First-principles data

| crystal | symmetry | case | theory | remark | density of states within about 0.2 eV of the Fermi level [states/eV per atom] |
|---|---|---|---|---|---|
| ordered Ta₀.₅Nb₀.₅Se₄ | #89 | - | r²SCAN | - | 0.222 |
| L12 Ni₃Pt(111) | - | 10.6 Å thick layer | r²SCAN | doubtful | 0.921 |